Simulation summary

Formula, Space group, System, Method, Remark, E_surf [J m⁻²]
Si3P4, #121, (211)-oriented surface, r2SCAN, may be polar, 0.94
CaCs4I6, #167, (01-12)-oriented surface, r²SCAN+rVV10, -, 0.23